{"compound": "amorphous indium gallium oxide with an atomic In:Ga ratio of 3:1", "system": "O atom (bonded to 3 In; to 3 In and 1 Ga without the defect; 2.69 Å from the defect) at interstitial H (charge -1; as a hydroxyl; nearest metals Ga at 2.3 Å, In at 2.4 Å, Ga at 2.6 Å, In at 2.6 Å and In at 3.4 Å)", "method": "r2SCAN", "remark": "such values missed their lab check; a learned potential made the glass; it may ionize in a larger cell; metals trap two of the electrons, and in HSE06 such forms are almost never as stable as charge +1", "NQCC C_Q for ¹⁷O [MHz]": 6.02, "quadrupole asymmetry parameter η": 0.21}
{"compound": "Nb", "space_group": "Im-3m", "system": "Ag migration by the interstitial mechanism", "method": "r2SCAN", "remark": "this method missed its lab check", "height of the highest saddle point above the substitutional configuration of the diffusing atom [eV]": 3.79}